Calculated properties

SCAN predicts that BaPbAlBiO6 (F-43m) (remark: doubtful: it includes the strain energy of another functional's geometry) has a mixing enthalpy with respect to Fm-3m Ba<sub>2</sub>AlBiO<sub>6</sub> and Fm-3m Pb<sub>2</sub>AlBiO<sub>6</sub> of 0.534 meV/atom.